crystal	symmetry	case	functional	remark	result
ZrMoSi	Pnma	-	r2SCAN+rVV10	-	density of states within about 0.4 eV of the Fermi level 0.433 states/eV per atom
Zr3Ni4Ge2Si2	Immm	+3% biaxial strain in the (010) plane	BLYP	-	density of states within about 0.4 eV of the Fermi level 0.448 states/eV per atom
HfTi2Cr2N5	R3m	R3m order with 20% unlike pairs	r²SCAN	-	density of states within about 0.4 eV of the Fermi level 0.285 states/eV per atom; spin polarisation near the Fermi level -7.37 %; largest spin moment on one atom 2.517 μB; energy relative to the R-3m order 5.518 meV/atom
SbFeO3	Pnma	-	r²SCAN	not the ground state	density of states within about 0.4 eV of the Fermi level 0.310 states/eV per atom; spin polarisation near the Fermi level -50.87 %; largest spin moment on one atom 4.084 μB